Task: estimate the HSE result for the (130) surface plane of barium copper scandium telluride BaCuScTe3 (Cmcm, No. 63) (Cu termination above Ba, from the bulk band edges).
Answer: CBM depth below vacuum 3.25 eV